Calculated properties

Within r2SCAN on HSE06 geometries, Ag at an interstitial site (Ag_i) in gallium nitride (GaN) (charge +2, spin 1/2, about Cs symmetry, nucleus: Ga with 4 N at 1.94 to 1.96 Å, 2.68 Å from the atom with the most spin) is found to have a nuclear quadrupole coupling constant (NQCC) of gallium-69 of -2.92 MHz and a spin-up minus spin-down electron count in the atom's Voronoi cell of -0.003 electrons.
Within DD-PBE0 on HSE06 geometries, Li on Ga's site in β-Ga2O3 (C2/m) (charge 0, spin 1, on the Ga site with 4 O at a mean 1.84 Å, about C1 symmetry, nucleus: Ga with 6 O at 1.92 to 2.08 Å, 4.41 Å from the atom with the most spin) is found to have a nuclear quadrupole coupling constant (NQCC) of gallium-69 of -9.85 MHz and a spin-up minus spin-down electron count in the atom's Voronoi cell of -0.006 electrons.